GGA-PBE predicts that Cu2NiSn (Pm) has a density of states N(E) averaged over approximately E_F ± 0.2 eV of 0.444 states/eV per atom.